crystal	space group	system	theory	remark	result
orthorhombic WMoSi (tungsten molybdenum silicide)	Pmmn	-	hybrid DFT (HSE06)	-	theoretical band gap 0.00 eV
orthorhombic MgLa₂ intermetallic	Cmcm	+1% biaxial strain in the (001) plane, other dimensions held	MS1	-	D(E) averaged from about 0.2 eV below to about 0.2 eV above E_F 1.121 states/eV per atom
orthorhombic YInO₃ (yttrium indium oxide)	Pnma	-	DFT (r2SCAN)	-	direction-averaged hole mass m_h (harmonic mean) 1.190 mₑ; maximum phonon frequency at Γ (simulation cell) 630.3 cm^-1
trigonal SrNiSeO₆	P312	-	DFT (LDA)	-	lowest Γ-point phonon frequency excluding acoustic modes (imaginary reported as negative) 132.2 cm^-1
orthorhombic LaYIn₂S₆ (lanthanum yttrium indium sulfide)	Pmn2₁	-	DFT-PBEsol	-	ε_s 23.8
monoclinic SrCa₄CdSe₆ (strontium calcium cadmium selenide)	C2/m	-3.6% biaxial strain in the (010) plane	r²SCAN+SOC	-	strain energy E_s 23.74 meV/atom; mean in-plane stress σ_∥ (positive = tensile) -4.188 GPa
monoclinic Sc₂YN₃ (scandium yttrium nitride)	P2₁/m	-	DFT (LDA)	doubtful: it includes the strain energy of another functional's geometry	enthalpy of formation -2.20 eV per atom
Zr3Ir2AgAl3	P-62m	-	DFT-PBEsol	-	average volume per atom 17.4 A^3/atom
orthorhombic SrO₂ (strontium oxide)	Cmcm	-3% uniaxial strain along [100], other dimensions held	B3LYP	-	theoretical band gap 4.78 eV
B2NP	I-42d	-2% uniaxial strain along [100]	PET-OMAD-S (machine-learned potential)	-	mean κ_lat (T = 300 K) 212.9 W/m-K; in-plane (⊥ c) lattice thermal conductivity at 300 K 226.2 W/m-K; c-axis κ_lat at 300 K 186.3 W/m-K; direction-averaged lattice contribution to the thermal conductivity at 300 K with every element isotopically pure 228.4 W/m-K
InGaSe2	R3m	-	HSE06+D3(BJ)	-	elastic stiffness constant C13 14.38 GPa; elastic stiffness constant C33 44.87 GPa; elastic stiffness constant C44 13.25 GPa; Poisson's ratio (Voigt–Reuss–Hill average) 0.251
tetragonal Mg₂Sc₂Si₂O	I4/mmm	-	LAK	-	D(E) averaged from about 0.2 eV below to about 0.2 eV above E_F 0.086 states/eV per atom
Hf2TaCN	R3m	-	SCAN	-	D(E) averaged from about 0.2 eV below to about 0.2 eV above E_F 0.201 states/eV per atom
monoclinic YSc₂In₃Se₆ (yttrium scandium indium selenide)	C2/m	-	DFT-PBEsol	-	G_VRH 27.00 GPa; VRH Young's modulus 67.70 GPa; Poisson's ratio (Voigt–Reuss–Hill average) 0.254; longitudinal sound velocity v_l (polycrystalline) 3.865 km s⁻¹; polycrystalline shear wave velocity 2.221 km s⁻¹; elastic Debye temperature θ_D 250.5 K
tetragonal Au₃BiS₄ (gold bismuth sulfide)	I4̄2m	-	hybrid DFT (HSE06)	-	B_0 70 GPa
monoclinic Na₂H₂S	C2/c	-	WC	-	average volume per atom 14.4 A^3/atom